Calculated properties

Q: What does r²SCAN+rVV10 give for the reaction MoCl5 → MoCl4* + Cl* at a full inhibitor layer of butanal (bound by butanal + H* → C4H9O*; 3.0 per nm²), less one molecule per cell, on hydroxylated m-ZrO$_2$($\bar{1}$11) with 4.5 bridging OH/nm² (cell footprint 1.33 nm²) (remark: an unconfirmed saddle)?
A: The Bader charge of the reacting Zr atom at the transition state is 2.66 e, the Bader charge of the reacting O atom at the transition state is -0.88 e, the Bader charge of the reacting Mo atom at the transition state is 2.21 e and the Bader charge of the reacting Cl atom at the transition state is -0.73 e.